Q: What does r2SCAN give for indium monoarsenide (space group F-43m) (tensile axis ∥ [211], all other σij = 0)?
A: The In-As bond length (most elongated bond of this type) under a tensile strain of 12.5% is 2.820 angstrom, the In-As bond length (most elongated bond of this type) under a tensile strain of 15% is 2.874 angstrom, the In-As bond length (most elongated bond of this type) under a tensile strain of 17.5% is 2.936 angstrom, the In-As bond length (most elongated bond of this type) under a tensile strain of 20% is 3.017 angstrom, the In-As bond length (most elongated bond of this type) under a tensile strain of 21.2% is 3.058 angstrom and the In-As bond length (most elongated bond of this type) under a tensile strain of 22.5% is 3.130 angstrom.